Compound; Space group; Method; Result
Ti3CuC; Pm-3m; r2SCAN meta-GGA; "titanium 3d density of states at the Fermi energy per eV per titanium atom 0.62; copper 3d density of states at the Fermi energy per eV per copper atom 0.20; carbon 2p density of states at the Fermi energy per eV per carbon atom 0.046"
ErMn4Al8; I4/mmm; r2SCAN meta-GGA; "erbium 5d density of states at the Fermi energy per eV per erbium atom 0.27; manganese 3d density of states at the Fermi energy per eV per manganese atom 0.49; aluminum 3p density of states at the Fermi energy per eV per aluminum atom 0.12"